When IrGe2 (space group Pnnm) is calculated with GGA-PBEsol, the N(E) within ~0.2 eV of EF is 0.413 states/eV per atom. When PdAu2AgIn (space group P3m1) (on the lattice of CoAu2AgIn) is calculated with PET-OMat-S (machine-learned potential), the lowest zone-centre optic mode frequency (negative when imaginary) is 71.27 cm^-1. We ran HISS+SOC on TiNbAu (space group P4/nmm) and found that its volume is 17.0 Å³ per atom. We ran PET-OMat-S (machine-learned potential) on HfTi2GaB (space group P4/mmm) and found that its enthalpy of formation is -0.39 eV atom⁻¹. When HfSnS4 (space group P2/m) is calculated with r2SCAN+D3(BJ), the calculated band-gap energy is 0.33 eV. We ran GGA-PBEsol on B4N3As (space group P3m1) (+1.2% biaxial strain in the (0001) plane) and found that its N(E) within ~0.2 eV of EF is 0.175 states/eV per atom and its average of the two in-plane principal stresses (tension taken as positive) is 1.683 GPa. When Ca2Al4Se3S5 (space group P1) is calculated with r²SCAN, the mean bond length at the S site for 2-fold coordination is 2.265 Å. When hexagonal FeGe (space group P6/mmm) is calculated with GGA-PBEsol, the enthalpy of formation is -0.20 eV atom⁻¹. We ran r²SCAN on CaRhNi (space group Imma) and found that its N(E) within ~0.2 eV of EF is 0.696 states/eV per atom, its direction-averaged ωp is 4.143 eV and its bulk resistivity × MFP, directional mean is 12.37 10⁻¹⁶ Ω m². When SiSeS (space group P2/m) is calculated with r2SCAN+D3(BJ), the lowest zone-centre optic mode frequency (negative when imaginary) is 131.4 cm^-1. We ran BEEF-vdW on Hf3MoGa2 (space group P2/m) and found that its N(E) within ~0.4 eV of EF is 0.416 states/eV per atom. When KBrCl2 (space group R-3m) is calculated with GGA-PBEsol, the density is 2.806 g/cc, the mean NN distance is 2.631 Å, the length of lattice vector a is 5.819 Å, the cell parameter along the c axis is 11.50 Å and the K-site bond length averaged over the 8 nearest neighbours is 3.385 Å. When Ba2IrAuN (space group P4/mmm) is calculated with HLE17, the N(E) within ~0.2 eV of EF is 0.410 states/eV per atom. When Li2Al2Se3Te (space group C2) is calculated with HSE, the calculated lowest direct bandgap is 3.543 eV. When ZrAlGa2 (space group P4/mmm) (on the lattice of ZrZnGa2) is calculated with r²SCAN, the N(E) within ~0.2 eV of EF is 0.414 states/eV per atom and the average Fermi velocity is 7.623 10⁵ m/s. We ran GGA-PBEsol on ZnTlAsSe (space group R3m) and found that its lowest zone-centre optic mode frequency (negative when imaginary) is 36.36 cm^-1, its lattice thermal conductivity (κxx + κyy + κzz)/3 at 300 K is 4.002 W m-1 K-1, its in-plane (⊥ c) lattice thermal conductivity at 300 K is 4.172 W m-1 K-1, its c-axis phonon thermal conductivity κph at T = 300 K is 3.662 W m-1 K-1 and its direction-averaged lattice contribution to the thermal conductivity at 300 K with every element isotopically pure is 4.030 W m-1 K-1.